DFT results

r2SCAN with HSE06 band edges gives O vacancy in rhombohedral BaTiO3 in R3m (remark: further charges may be stable) a no. of unpaired e⁻ (charge +2) of 0.00 and a no. of unpaired e⁻ (charge +1) of 1.